First-principles data

marcasite RhN<sub>2</sub> by r2SCAN meta-GGA → V/N 9 Å3/atom
TaWCo3Cu (R3m) by HSE06 hybrid DFT → heat of formation 0.0 eV/atom
Cs<sub>2</sub>RbCrF<sub>6</sub> (Fm-3m) by LDA+U → V/N 18 Å3/atom
BaSb<sub>3</sub> (P2<sub>1</sub>/c), (001) biaxial strain, ε<sub>∥</sub> = -3.6%, ε<sub>⊥</sub> = 0 by DFT (PBEsol) → E<sub>strain</sub> 19.95 meV/atom, mean in-plane stress σ<sub>∥</sub> (positive = tensile) -2.327 GPa